At the LDA level, a neutral Zr-on-Cu antisite in Sc2ZrNiCu2Al3 (Amm2) (36-atom cell) shows a mean density of states in a window of roughly ±0.4 eV centred on EF of 0.717 states/eV per atom. At the HSE06 level, S at the Te position (site 1 of 2) in mitrofanovite Pt3Te4 (R-3m) (1 in 16) shows a mean density of states in a window of roughly ±0.4 eV centred on EF of 0.272 states/eV per atom. At the HISS level, a neutral interstitial He atom in tetragonal Ba5Ca (P4/mmm) (24-atom cell) shows a mean density of states in a window of roughly ±0.4 eV centred on EF of 1.181 states/eV per atom. According to r2SCAN, rhombohedral Sc2NO (R-3m) has a mean density of states in a window of roughly ±0.4 eV centred on EF of 0.259 states/eV per atom. At the HSE06 level, Ga at the Mo position in A15 Mo3Ir (1 in 24) (remark: doubtful: the cells may differ in a second way, such as a distortion that only some of them made, so their differences needn't come from the stated change) shows a mean density of states in a window of roughly ±0.4 eV centred on EF of 0.703 states/eV per atom. At the r2SCAN level, Au at the Fe position (site 1 of 4) in monoclinic Nb3CrFe8 (Cm) (1 in 24) (remark: doubtful) shows a mean density of states in a window of roughly ±0.4 eV centred on EF of 0.912 states/eV per atom, a spin polarisation near the Fermi level of 7.63 %, a net spin magnetisation per cell of 15.9 μB and a highest spin moment of any atom of 3.280 μB. At the r2SCAN level, the (001) surface of Y2Pt (Pnma) (4.4 Å film) shows a mean density of states in a window of roughly ±0.4 eV centred on EF of 0.733 states/eV per atom. According to r2SCAN, hexagonal Ti3FeAl3Si2 (P-62m) has a mean density of states in a window of roughly ±0.4 eV centred on EF of 0.693 states/eV per atom.